Simulation summary

When a neutral tungsten antisite on the germanium site in RuWGe2 [Fm-3m] (32-atom cell, μ_i = μ_i(pure element)) is calculated with HSE06 (remark: doubtful: it includes the strain energy of another functional's geometry), the energy of formation is -0.6 eV. We ran revTPSS on CaSrNCl(11-20) [R3m] (film thickness 11.2 Å) (remark: doubtful: it includes the strain energy of another functional's geometry) and found that its surface energy is 0.9 J/m^2. We ran HSE06 on Hf3SnO8 [P2] and found that its computed E_g is 5.5 eV. We ran HLE17 on a neutral ytterbium vacancy in Bi3Yb4 [I-43d] (periodic cell with 28 atoms) and found that its mean density of states in a window of roughly ±0.4 eV centred on E_F is 0.713 states/eV per atom.